DFT results

Calculations on cubic ZrMnCoPb (F$\bar{4}$3m) with r2SCAN (remark: not the ground state) yield a unit-cell parameter a of 6.515 Å and an average bond length from Pb to its 8 closest atoms of 2.821 Å.
Calculations on tetragonal IrSnPb (P4/mmm) (2 + 2 superlattice) with r2SCAN yield a ρ$_{calc}$ of 12.47 g/cm³, an avg. NN distance r$_{NN}$ of 2.787 Å, a unit-cell parameter a of 4.603 Å, a c lattice constant of 13.03 Å, an average bond length from Sn to its 4 closest atoms of 2.751 Å and an average bond length from Pb to its 4 closest atoms of 2.892 Å.
Calculations on Ba1 Ca1 Cu1 Ge3 Zn4 (Pmm2) (SL with (m, n) = (1, 1)) with LDA yield an E$_{form}$ of -0.35 eV per atom.
Calculations on orthorhombic Cs$_{2}$Au$_{2}$TeSe (Amm2) (1 + 1 superlattice) with PBEsol yield an E$_{form}$ of -0.67 eV per atom.
Calculations on TaTiMn4B2 (C2/m) (2 + 2 superlattice) with MACE-MPA-0 (machine-learned potential) yield a Hill-averaged shear modulus G$_{H}$ of 117.7 GPa, a polycrystalline Young's modulus (Hill) of 299.7 GPa, a ν (Hill average) of 0.273, a longitudinal wave velocity of the polycrystalline aggregate of 6.507 km s⁻¹, an aggregate shear-wave velocity V$_{S}$ of 3.636 km s⁻¹ and an elastic Debye temperature θ$_{D}$ of 542.5 K.
Calculations on B19 WIr with LDA yield a DOS within ~0.4 eV of E$_{F}$ of 0.640 states/eV per atom.
With HSE06, we obtain for AgAl2S3Br (Cm) a CBM effective mass of 0.27 m₀.
Calculations on CdHgS2 (P4/mmm) (1 + 1 superlattice) with HSE06 yield a calculated band-gap energy of 0.00 eV.